{"formula": "adsorbed AlF on Al-terminated Ni2Al3(10-11)", "xc": "detailed balance with unit sticking on optB88-vdW//rev-vdW-DF2", "remark": "the same calculation in rev-vdW-DF2 missed its lab check on binding energies", "log10 of the desorption rate constant in s⁻¹ (200 °C)": -4.8, "log10 of the desorption rate constant in s⁻¹ (300 °C)": -1.2, "log10 of the desorption rate constant in s⁻¹ (400 °C)": 1.2}
{"formula": "adsorbed CH3N(CH3)CH2CHCH2 on θ-CuAl2(101) with mixed Al/Cu termination", "xc": "detailed balance with unit sticking on optB88-vdW//rev-vdW-DF2", "remark": "the same calculation in rev-vdW-DF2 missed its lab check on binding energies", "log10 of the desorption rate constant in s⁻¹ (200 °C)": 3.8, "log10 of the desorption rate constant in s⁻¹ (300 °C)": 6.4, "log10 of the desorption rate constant in s⁻¹ (400 °C)": 8.3}
{"formula": "MoOBr on the Mo/Si-terminated (110) surface of tetragonal MoSi2", "xc": "detailed balance with unit sticking on RPBE//rev-vdW-DF2", "remark": "the same calculation in rev-vdW-DF2 missed its lab check on binding energies", "log10 of the desorption rate constant in s⁻¹ (200 °C)": -24.4, "log10 of the desorption rate constant in s⁻¹ (300 °C)": -16.9, "log10 of the desorption rate constant in s⁻¹ (400 °C)": -11.7}
{"formula": "AlClI2 adsorbed on Al/Cu-terminated η2-CuAl(001) (axes b < c < a)", "xc": "detailed balance with unit sticking on optB88-vdW//rev-vdW-DF2", "remark": "the same calculation in rev-vdW-DF2 missed its lab check on binding energies", "log10 of the desorption rate constant in s⁻¹ (200 °C)": -8.8, "log10 of the desorption rate constant in s⁻¹ (300 °C)": -4.3, "log10 of the desorption rate constant in s⁻¹ (400 °C)": -1.2}
{"formula": "IrO3/Ir(100) adsorption system", "xc": "detailed balance with unit sticking on rev-vdW-DF2", "remark": "this method missed its lab check on binding energies; some starts fell apart, so it may be short-lived", "log10 of the desorption rate constant in s⁻¹ (200 °C)": -22.6, "log10 of the desorption rate constant in s⁻¹ (300 °C)": -15.5, "log10 of the desorption rate constant in s⁻¹ (400 °C)": -10.5}
{"formula": "CH4 adsorbate on the Si/Ti-terminated Ti5Si3(0001) facet", "xc": "detailed balance with unit sticking on optB88-vdW//rev-vdW-DF2", "remark": "the same calculation in rev-vdW-DF2 missed its lab check on binding energies; the program warned about an electronic state", "log10 of the desorption rate constant in s⁻¹ (200 °C)": 11.7, "log10 of the desorption rate constant in s⁻¹ (300 °C)": 12.0, "log10 of the desorption rate constant in s⁻¹ (400 °C)": 12.2}
{"formula": "SiCl2F2 adsorbate on the Co/Si-terminated CoSi2(110) facet", "xc": "detailed balance with unit sticking on optB88-vdW//rev-vdW-DF2", "remark": "the same calculation in rev-vdW-DF2 missed its lab check on binding energies", "log10 of the desorption rate constant in s⁻¹ (200 °C)": 11.9, "log10 of the desorption rate constant in s⁻¹ (300 °C)": 12.6, "log10 of the desorption rate constant in s⁻¹ (400 °C)": 13.0}
{"formula": "adsorbed CH3I on Al-terminated NiAl(100)", "xc": "detailed balance with unit sticking on rev-vdW-DF2", "remark": "this method missed its lab check on binding energies", "log10 of the desorption rate constant in s⁻¹ (200 °C)": 7.6, "log10 of the desorption rate constant in s⁻¹ (300 °C)": 8.8, "log10 of the desorption rate constant in s⁻¹ (400 °C)": 9.6}